Computed values

Task: estimate the r2SCAN+rVV10 result for Na4BC11(BH4)2 in C2, no. 5.
Answer: mean surface energy of the equilibrium morphology 0.89 J m⁻², area fraction of the dominant facet family in the Wulff shape 61 %, flatness of the equilibrium crystal shape 3.83, elongation of the Wulff shape 1.04, equilibrium crystal shape (ECS) sphericity Ψ 0.69 and 5 nm particle formation energy -0.115 eV atom⁻¹